Calculated properties

compound; symmetry; method; result
AuInS2; P21; r2SCAN+rVV10; "field gradient Vzz (Au) -45.0 ×10²¹ V/m²; field gradient's asymmetry (Au) 0.37; quadrupole coupling size (Au) 595 MHz; highest NQR line (Au) 304 MHz"
Y2IrGa3; Cm; DFT-r2SCAN; "field gradient Vzz (Ir) 8.63 ×10²¹ V/m²; field gradient's asymmetry (Ir) 0.48; quadrupole coupling size (Ir) 170 MHz; highest NQR line (Ir) 88.4 MHz"
TiPd6Hg; P4/mmm; DFT-r2SCAN; "field gradient Vzz (Hg) 5.49 ×10²¹ V/m²; field gradient's asymmetry (Hg) 0.00"
VCrRhPt; I-4m2; DFT-r2SCAN; "field gradient Vzz (Pt) 6.63 ×10²¹ V/m²; field gradient's asymmetry (Pt) 0.00"
Rh2IrPt; P4/mmm; DFT-r2SCAN; "field gradient Vzz (Ir) -2.10 ×10²¹ V/m²; field gradient's asymmetry (Ir) 0.00; quadrupole coupling size (Ir) 41.5 MHz; highest NQR line (Ir) 20.7 MHz; field gradient Vzz (Pt) 2.49 ×10²¹ V/m²; field gradient's asymmetry (Pt) 0.00"
Li4HgCl6; Cm; r2SCAN+rVV10; "field gradient Vzz (Hg) -12.5 ×10²¹ V/m²; field gradient's asymmetry (Hg) 0.05; quadrupole coupling size (Hg) 117 MHz; highest NQR line (Hg) 58.7 MHz"
SrAu2F8; Pnnm; DFT-r2SCAN; "field gradient Vzz (Au) -18.8 ×10²¹ V/m²; field gradient's asymmetry (Au) 0.23"
Y4Ag; I4/m; DFT-r2SCAN; "field gradient Vzz (Y) 1.83 ×10²¹ V/m²; field gradient's asymmetry (Y) 0.23; field gradient Vzz (Ag) 1.32 ×10²¹ V/m²; field gradient's asymmetry (Ag) 0.00"